Calculated properties

Within r²SCAN+rVV10//rev-vdW-DF2, the reaction RhCl(PF3)2* → Rh(PF3)2* + Cl* on Rh(211) precovered with 5.6 Cl per nm² (1.78 nm² cell) (remark: the same calculation in rev-vdW-DF2 missed its lab check on clean surfaces' barriers; the saddle has no imaginary mode on a rigid slab; the slab's lower magnetic state isn't used; the clean surface's value is doubtful) is found to have an energy of the transition state less that on the clean surface, both relative to the gas of 1.58 eV. Ta_Hf-Ba_Hf in m-HfO2 (ground-state structure at each charge state q) was studied in HSE06 (remark: the spin is unsure; the pair may not be bound; the supercell may bias an open shell's anisotropy; it may have changed its form; not checked against measurements), where its change in formation energy at -2% biaxial strain in the (001) plane (charge -3, Fermi level at the valence band top) equals 875 meV. Within HSE06 ΔSCF on r²SCAN geometries, Ge on P's site in zinc-blende GaP in F-43m (charge -1, atom: Ga with 1 Ge at 2.37 Å and 3 P at 2.37 Å, 2.4 Å from the defect) (remark: such values missed their lab check, which had only other elements; one k-point can split like atoms by about 0.3 eV) is found to have a core-level Ga 2p binding-energy shift (relative to the perfect crystal) of -0.75 eV. The point defect Mn_Si in sinoite (Si2N2O) (N↑ − N↓ equivalent to 4 μB at q = -1 and 5 μB at q = -2) was studied in HISS, where its mass-weighted displacement ΔQ between the charge states (-1/-2) equals 2.12 amu^½ Å and its largest displacement of an atom between the charge states (-1/-2) equals 0.23 Å.